Computed values

Task: estimate the HSE06 result for Bi2MgMnO6 (R3, No. 146).
Answer: calculated E_g^dir 3.01 eV

Task: estimate the HSE06 result for InNbO3 (P1, No. 1).
Answer: calculated E_g^dir 1.65 eV, calculated density 5.64 g cm⁻³ and decomposition energy ΔE_d (compound minus competing phases) 71 meV/atom